At the DFT (LDA) level, a free-standing 2D crystal of 1T-Ta<sub>2</sub>CS<sub>2</sub> (1 layer) shows a DOS within ~0.2 eV of E<sub>F</sub> of 0.291 states/eV per atom.

At the WC level, CaScBi<sub>2</sub> in R-3m shows a DOS within ~0.2 eV of E<sub>F</sub> of 0.515 states/eV per atom and a mean carrier speed at the Fermi energy of 4.439 10⁵ m/s.

At the DFT-r2SCAN level, a (11-20) slab of Y<sub>2</sub>SnN in R-3m (5.2 Å film) shows a DOS within ~0.2 eV of E<sub>F</sub> of 0.816 states/eV per atom.

According to DFT-PBEsol, a (100) slab of SrRh<sub>2</sub>Zn<sub>2</sub> in I4/mmm (4.3 Å film) has a DOS within ~0.2 eV of E<sub>F</sub> of 0.652 states/eV per atom.

According to DFT-r2SCAN, a (001) slab of WPt<sub>8</sub> in I4/mmm (7.8 Å film) has a DOS within ~0.2 eV of E<sub>F</sub> of 1.106 states/eV per atom.

At the vdW-DF2 level, a (100) slab of ScAgGa in Immm (8.9 Å film) shows a DOS within ~0.2 eV of E<sub>F</sub> of 0.823 states/eV per atom.

According to DFT-r2SCAN, FeCo<sub>4</sub>Ni<sub>3</sub> in R3m has a DOS within ~0.2 eV of E<sub>F</sub> of 0.898 states/eV per atom, a DOS spin polarization near E<sub>F</sub> of -70.46 % and a largest atomic spin magnetic moment of 2.868 μB.

At the HSE12s level, a (10-11) slab of Sc<sub>2</sub>Se in P6<sub>3</sub>/mmc (8.9 Å film) shows a DOS within ~0.2 eV of E<sub>F</sub> of 0.739 states/eV per atom.

According to DFT-PBEsol, the (110) surface of Co4Pt3Pd2Ni in P4/mmm (7.5 Å film) has a DOS within ~0.2 eV of E<sub>F</sub> of 1.392 states/eV per atom, a DOS spin polarization near E<sub>F</sub> of -62.31 % and a largest atomic spin magnetic moment of 2.073 μB.

At the BEEF-vdW level, the (0001) surface of Ir7Rh2 in P-31m (13.2 Å film) shows a DOS within ~0.2 eV of E<sub>F</sub> of 1.244 states/eV per atom.

At the DFT-r2SCAN level, a (100) slab of Pd<sub>2</sub>Ni in I4/mmm (6.8 Å film) shows a DOS within ~0.2 eV of E<sub>F</sub> of 0.853 states/eV per atom, a DOS spin polarization near E<sub>F</sub> of -66.63 % and a largest atomic spin magnetic moment of 1.255 μB.

According to DFT-HSE06, the (10-10) surface of Mn2Ge in P63/mmc (7.1 Å film) has a DOS within ~0.2 eV of E<sub>F</sub> of 0.334 states/eV per atom, a DOS spin polarization near E<sub>F</sub> of -42.46 % and a largest atomic spin magnetic moment of 4.182 μB.

At the vdW-DF3-opt2 level, Ag7Al3 in Pmm2 (remark: doubtful) shows a DOS within ~0.2 eV of E<sub>F</sub> of 0.279 states/eV per atom.

At the DFT-r2SCAN level, a (110) slab of FePt<sub>4</sub>Pd<sub>4</sub> in I4/mmm (11.6 Å film) shows a DOS within ~0.2 eV of E<sub>F</sub> of 0.887 states/eV per atom, a DOS spin polarization near E<sub>F</sub> of -12.68 % and a largest atomic spin magnetic moment of 3.584 μB.

At the DFT-PBEsol level, a (001)-oriented slab of SrCuSn<sub>2</sub> (about 9 Å thick) shows a DOS within ~0.2 eV of E<sub>F</sub> of 0.493 states/eV per atom.

At the DFT-r2SCAN level, Cu<sub>2</sub>GeS<sub>2</sub>Se in Imm2 shows a DOS within ~0.2 eV of E<sub>F</sub> of 0.039 states/eV per atom.

According to r2SCAN+SOC, a (100)-oriented slab of PdPb<sub>2</sub> (about 14 Å thick, with In for the outermost Pb) has a DOS within ~0.2 eV of E<sub>F</sub> of 0.531 states/eV per atom.

At the HISS level, a (101) slab of YIn<sub>6</sub> in P4/nbm (7.7 Å film) shows a DOS within ~0.2 eV of E<sub>F</sub> of 0.404 states/eV per atom.

According to DFT-r2SCAN, FeN<sub>2</sub> in Pnnm has a DOS within ~0.2 eV of E<sub>F</sub> of 0.538 states/eV per atom.

At the DFT-HSE06 level, La3IrPt in C2/m shows a DOS within ~0.2 eV of E<sub>F</sub> of 0.545 states/eV per atom.

According to DFT-HSE06, La<sub>3</sub>Co<sub>2</sub>Ni<sub>4</sub> in C2/m has a DOS within ~0.2 eV of E<sub>F</sub> of 0.337 states/eV per atom.

At the DFT-HSE06 level, Rh<sub>3</sub>CoGa<sub>4</sub> in P4/mmm shows a DOS within ~0.2 eV of E<sub>F</sub> of 0.173 states/eV per atom, a DOS spin polarization near E<sub>F</sub> of 35.43 % and a largest atomic spin magnetic moment of 1.457 μB.

At the DFT-r2SCAN level, the (010) surface of Ta2Nb7 in C2/m (7.0 Å film) shows a DOS within ~0.2 eV of E<sub>F</sub> of 1.234 states/eV per atom.

At the DFT-HSE06 level, a (001)-oriented slab of MoNiB<sub>2</sub> (about 13 Å thick (on the ordered crystal's own axes)) shows a DOS within ~0.2 eV of E<sub>F</sub> of 0.190 states/eV per atom.

According to DFT-PBEsol, a (001)-oriented slab of LaCuIn<sub>2</sub> (about 11 Å thick (on the ordered crystal's own axes), with Cd for the outermost In) has a DOS within ~0.2 eV of E<sub>F</sub> of 0.717 states/eV per atom.

At the r2SCAN-L level, ScVFe2 in P4/mmm shows a DOS within ~0.2 eV of E<sub>F</sub> of 0.540 states/eV per atom.

According to DFT (LDA), a (100) slab of SrAuZnSi<sub>2</sub> in I-4m2 (8.5 Å film) has a DOS within ~0.2 eV of E<sub>F</sub> of 0.364 states/eV per atom.

According to DFT-r2SCAN, a (010) slab of Sc<sub>2</sub>MnFeCGe<sub>2</sub> in Cm (7.3 Å film) has a DOS within ~0.2 eV of E<sub>F</sub> of 0.508 states/eV per atom, a DOS spin polarization near E<sub>F</sub> of 16.04 % and a largest atomic spin magnetic moment of 3.013 μB.

According to HISS, a (010) slab of Mn<sub>2</sub>Co<sub>3</sub>Al in Cmmm (11.9 Å film) has a DOS within ~0.2 eV of E<sub>F</sub> of 0.450 states/eV per atom, a DOS spin polarization near E<sub>F</sub> of -45.72 % and a largest atomic spin magnetic moment of 3.989 μB.

At the vdW-DF2 level, a (001) slab of ScTiNi in Pnma (14.7 Å film) shows a DOS within ~0.2 eV of E<sub>F</sub> of 1.139 states/eV per atom.

According to DFT-PBEsol, a (010) slab of HfPd<sub>8</sub>Al<sub>2</sub> in Immm (10.3 Å film) has a DOS within ~0.2 eV of E<sub>F</sub> of 0.330 states/eV per atom.

According to DFT-HSE06, the (100) surface of Pd4AuSn in C2/m (16.7 Å film) has a DOS within ~0.2 eV of E<sub>F</sub> of 0.333 states/eV per atom.